DFT results

When an O vacancy near the interface of HfO2/SiO2 on Si0.75Ge0.25(001) strained to Si (2.6 Å into the amorphous SiO2 from interface 1, the upper (001) face of Si0.75Ge0.25 against SiO2, total charge 0, reaction: among the atoms of Si-Si + HF, a step that breaks F-H and forms Hf-O, O-Hf, Si-H and Si-F) is calculated with r2SCAN+rVV10 (remark: one path at one site in one model; not checked against measurements), the energy of the final state relative to the neutral site alone and HF in the gas is -3.65 eV.
When an O vacancy near the interface of GeO2 on Ge(001) (1.9 Å into the amorphous GeO2 from interface 1, total charge 0, reaction: Ge-Ge + HF → Ge-F + H-Ge) is calculated with r2SCAN+rVV10 (remark: one path at one site in one model; an end point may not be fully relaxed; the products have a lower arrangement; not checked against measurements), the energy of the final state relative to the neutral site alone and HF in the gas is -0.03 eV.